{"compound": "orthorhombic InGa₃Se₄", "space_group": "Pmm2", "system": "neutral In vacancy, 32-atom cell, from the pure elements", "method": "TM", "remark": "doubtful: it includes the strain energy of another functional's geometry", "formation energy [eV]": 2.14}
{"compound": "YScIn2N4", "space_group": "Cmmm", "system": "neutral O interstitial, 32-atom cell", "method": "r²SCAN", "largest shift of a host atom [Å]": 0.646}
{"compound": "cubic FeAl₂", "space_group": "Fd3̄m", "system": "neutral Al vacancy (12-fold site), 24-atom cell", "method": "PBEsol+SOC", "density of states within about 0.4 eV of the Fermi level [states/eV per atom]": 0.726}
{"compound": "tetragonal CrPtPd₆", "space_group": "P4/mmm", "system": "Au dopant on a Pt site, 1 in 4", "method": "GGA-PBEsol", "remark": "doubtful", "net spin moment of the cell [μB]": 7.799}
{"compound": "orthorhombic Hf₄RhPd", "space_group": "Cmmm", "method": "r²SCAN+SOC", "remark": "doubtful: it includes the strain energy of another functional's geometry", "formation energy [eV/atom]": -0.58}
{"compound": "monoclinic InSb₃S₆", "space_group": "P2₁/m", "system": "two-dimensional (2D) nanosheet, 2 layers", "method": "HISS+SOC", "remark": "doubtful: the cells may differ in a second way, such as a distortion that only some of them made, so their differences needn't come from the stated change", "ionization energy [eV]": 6.01}
{"compound": "monoclinic Ni₃Si₄", "space_group": "C2/m", "method": "LDA", "density of states within about 0.4 eV of the Fermi level [states/eV per atom]": 0.325}
{"compound": "rhombohedral Sc₂FeCo₃", "space_group": "R3̄m", "system": "Hf dopant on a Sc site, 1 in 8", "method": "GGA-PBEsol", "substitution energy [eV]": -0.13}
{"compound": "FeRhPdZn", "space_group": "F-43m", "system": "(110) surface, 8.4 Å film", "method": "GGA-PBEsol", "density of states within about 0.2 eV of the Fermi level [states/eV per atom]": 0.624, "largest spin moment on one atom [μB]": 3.250}
{"compound": "tetragonal Ir₄Al", "space_group": "I4/m", "system": "(001)-oriented surface, 9.6 Å film", "method": "r²SCAN", "work function [eV]": 5.30}
{"compound": "Nb4N5", "space_group": "I4/m", "method": "LDA", "density of states within about 0.2 eV of the Fermi level [states/eV per atom]": 0.216}
{"compound": "hexagonal Au₆AgSn", "space_group": "P6̄m2", "system": "neutral Ag self-interstitial, 24-atom cell, from the pure elements", "method": "GGA-PBEsol", "formation energy [eV]": 2.25}
{"compound": "orthorhombic caesium tribromide", "space_group": "Pnma", "method": "GGA-PBEsol", "computed band gap [eV]": 2.20}
{"compound": "trigonal ZrSn₄S₂Se₈", "space_group": "P3m1", "system": "neutral Sn vacancy (site 3 of 4), 45-atom cell, from the pure elements", "method": "GGA-PBEsol", "remark": "doubtful: it includes the strain energy of another functional's geometry", "formation energy [eV]": 4.42}
{"compound": "211 MAX phase Ti₂AlC", "system": "Sn dopant on a Ti site, 1 in 16", "method": "BEEF-vdW", "substitution energy [eV]": 3.57}
{"compound": "orthorhombic Sr₄Ag", "space_group": "Fdd2", "system": "(010)-oriented surface, 3.8 Å film", "method": "r²SCAN", "work function [eV]": 2.59}
{"compound": "chi-WCo₃", "method": "r²SCAN+rVV10", "density of states within about 0.4 eV of the Fermi level [states/eV per atom]": 0.598, "spin polarisation near the Fermi level [%]": -1.38, "largest spin moment on one atom [μB]": 0.746}
{"compound": "Ti6CoCu5", "space_group": "Cmm2", "system": "(010) surface, 6.5 Å film", "method": "LDA", "remark": "doubtful: it includes the strain energy of another functional's geometry", "surface energy [J/m2]": 1.97}
{"compound": "rhombohedral Ca₂Rh₃Zn", "space_group": "R3̄m", "system": "neutral Ca vacancy, 24-atom cell", "method": "HSE06", "density of states within about 0.4 eV of the Fermi level [states/eV per atom]": 0.497}
{"compound": "C15 TiCo₂", "space_group": "Fd3̄m", "method": "PBEsol+DMFT", "largest lasting moment of a d shell in the paramagnet [μB]": 0.224, "largest instantaneous moment of a d shell [μB]": 1.633}
{"compound": "hexagonal ScSH", "space_group": "P6̄m2", "system": "(112̄0)-oriented surface, 6.9 Å film", "method": "HSE03", "ionization energy [eV]": 5.74}
{"compound": "TiZnBi", "system": "(001) film, about 14 Å thick ({001} on the underlying tetragonal axes)", "method": "SOGGA", "work function [eV]": 4.09}
{"compound": "α″-Fe₈N", "method": "r²SCAN+SOC", "density of states within about 0.2 eV of the Fermi level [states/eV per atom]": 0.387, "largest spin moment on one atom [μB]": 2.928, "largest orbital moment on one atom, in size [μB]": 0.050, "observed": "ordered moment 2.8 μB (α'', powder, for Fe, 298 K, average over Fe sites, approximate, neutron diffraction)"}
{"compound": "Zr12AlIn5N6", "space_group": "P-62m", "method": "PET-OMat-S (machine-learned potential)", "bulk modulus [GPa]": 124}